Computed values

According to vdW-DF-cx, substitutional Sn on the Al site in Al₂Au₄ScCa [R3̄m, No. 166] (1 in 8) has a D(E) averaged from about 0.4 eV below to about 0.4 eV above E_F of 0.399 states/eV per atom.
At the DFT-HSE06 level, the (100) face of rubidium trichlorostannate (RbSnCl₃) [P2₁/m, No. 11] (5.5 Å film) shows a computed bandgap energy of 4.5 eV.